DFT results

baddeleyite-type hafnium oxide, complex formed by a N substitutional on O and a Ta substitutional on Hf, 3-fold Hf-coordinated O site, mean distance 2.08 Å, total magnetic moment 1 μB for q = +3 and 0 μB for q = +2, metastable configuration for q = +2; HISS (remark: one charge is never the lowest (negative U); the pair isn't bound at some charges; the host also self-traps holes; such barriers missed their lab check, and real ones can be far lower); Eb,p (classical, CC diagram, q = +2 before capture): 0.17 eV; Marcus hole-capture barrier, q = +2: 0.18 eV